Simulation summary

At the PBEsol level, HfZrTiN3 [Fmm2] shows a density of states within about 0.4 eV of the Fermi level of 0.346 states/eV per atom.